Within PBEsol+DMFT, Au5Mn (Cmmm) is found to have a largest long-lived d-shell local moment in the paramagnetic state of 3.953 μ_B and a max. instantaneous d moment of 4.025 μ_B.
GeMg4Mn4Si3 (I4mm) (+0.5% axial strain in the [110] direction) was studied in PBEsol+DMFT (remark: not the ground state; doubtful: the result may owe much to the strain of another method's geometry), where its largest long-lived d-shell local moment in the paramagnetic state equals 2.425 μ_B and its max. instantaneous d moment equals 2.901 μ_B.
CrN3TiW (P3m1) was studied in PBEsol+DMFT, where its largest long-lived d-shell local moment in the paramagnetic state equals 0.778 μ_B, its max. instantaneous d moment equals 2.066 μ_B and its quasiparticle mass enhancement equals 1.593.
Within PBEsol+DMFT, AsMo3P2 (R32) is found to have a largest long-lived d-shell local moment in the paramagnetic state of 0.086 μ_B, a max. instantaneous d moment of 1.729 μ_B and a quasiparticle mass enhancement of 1.101.
AlFeNiTi (F-43m) (+4.5% equibiaxial strain in (001)) was studied in PBEsol+DMFT, where its largest long-lived d-shell local moment in the paramagnetic state equals 0.552 μ_B, its max. instantaneous d moment equals 1.770 μ_B and its quasiparticle mass enhancement equals 1.681.
Within PBEsol+DMFT, CoMo3Rh2 (P-6m2) (P = 4 GPa) is found to have a largest long-lived d-shell local moment in the paramagnetic state of 0.375 μ_B, a max. instantaneous d moment of 1.778 μ_B and a quasiparticle mass enhancement of 1.337.
As2BaNiPt (I-4m2) was studied in PBEsol+DMFT, where its largest long-lived d-shell local moment in the paramagnetic state equals 0.130 μ_B, its max. instantaneous d moment equals 1.002 μ_B and its quasiparticle mass enhancement equals 1.221.
Fe3Ir3NbNi3V2 (P-1) was studied in PBEsol+DMFT, where its largest long-lived d-shell local moment in the paramagnetic state equals 1.298 μ_B, its max. instantaneous d moment equals 2.147 μ_B and its quasiparticle mass enhancement equals 2.310.
Mn4Fe2GeSi (P-4m2) (at 16 GPa) was studied in PBEsol+DMFT, where its largest long-lived d-shell local moment in the paramagnetic state equals 2.395 μ_B and its max. instantaneous d moment equals 2.811 μ_B.
NaO2Rh (R3m) was studied in PBEsol+DMFT, where its largest long-lived d-shell local moment in the paramagnetic state equals 0.000 μ_B and its max. instantaneous d moment equals 0.990 μ_B.
CoMo4Nb (Cmmm) (at the lattice parameters of NbWMo4) was studied in PBEsol+DMFT, where its largest long-lived d-shell local moment in the paramagnetic state equals 1.000 μ_B, its max. instantaneous d moment equals 1.775 μ_B and its quasiparticle mass enhancement equals 1.924.
Within PBEsol+DMFT, CoMn7 (Fm-3m) is found to have a largest long-lived d-shell local moment in the paramagnetic state of 0.628 μ_B, a max. instantaneous d moment of 2.108 μ_B and a quasiparticle mass enhancement of 1.761.
Within PBEsol+DMFT, Ga2Pd3 (I4/mmm) is found to have a largest long-lived d-shell local moment in the paramagnetic state of 0.012 μ_B, a max. instantaneous d moment of 0.727 μ_B and a quasiparticle mass enhancement of 1.021.
Within PBEsol+DMFT, delafossite PdCoO2 (R-3m) is found to have a largest long-lived d-shell local moment in the paramagnetic state of 0.090 μ_B, a max. instantaneous d moment of 1.031 μ_B and a quasiparticle mass enhancement of 1.241.
thortveitite-type Co2O7P2 was studied in PBEsol+DMFT, where its largest long-lived d-shell local moment in the paramagnetic state equals 2.915 μ_B and its max. instantaneous d moment equals 2.930 μ_B.
Within PBEsol+DMFT, C4Mo2SiTi (P3m1) is found to have a largest long-lived d-shell local moment in the paramagnetic state of 0.086 μ_B, a max. instantaneous d moment of 1.734 μ_B and a quasiparticle mass enhancement of 1.081.
CoNiSi2Zr (I-4m2) (-2% axial strain in the [001] direction) was studied in PBEsol+DMFT, where its largest long-lived d-shell local moment in the paramagnetic state equals 0.388 μ_B, its max. instantaneous d moment equals 1.376 μ_B and its quasiparticle mass enhancement equals 1.467.
Within PBEsol+DMFT, CaMnF6 (R-3) (-1.5% uniaxial strain along [0001]) is found to have a largest long-lived d-shell local moment in the paramagnetic state of 2.941 μ_B and a max. instantaneous d moment of 3.090 μ_B.
Within PBEsol+DMFT, LaN2Ni (P4/mmm) is found to have a largest long-lived d-shell local moment in the paramagnetic state of 0.049 μ_B, a max. instantaneous d moment of 0.967 μ_B and a quasiparticle mass enhancement of 1.069.
TiV (Imma) was studied in PBEsol+DMFT, where its largest long-lived d-shell local moment in the paramagnetic state equals 0.421 μ_B, its max. instantaneous d moment equals 1.953 μ_B and its quasiparticle mass enhancement equals 1.323.
Within PBEsol+DMFT, MnW3 (Fm-3m) is found to have a largest long-lived d-shell local moment in the paramagnetic state of 1.217 μ_B, a max. instantaneous d moment of 2.294 μ_B and a quasiparticle mass enhancement of 1.879.
Within PBEsol+DMFT, La4NiIn3 (Pmm2) is found to have a largest long-lived d-shell local moment in the paramagnetic state of 0.066 μ_B, a max. instantaneous d moment of 1.011 μ_B and a quasiparticle mass enhancement of 1.041.
Within PBEsol+DMFT, FePt3 (I4/mmm) is found to have a largest long-lived d-shell local moment in the paramagnetic state of 2.814 μ_B and a max. instantaneous d moment of 2.978 μ_B.
Within PBEsol+DMFT, antiperovskite Fe4N is found to have a largest long-lived d-shell local moment in the paramagnetic state of 2.741 μ_B and a max. instantaneous d moment of 2.904 μ_B.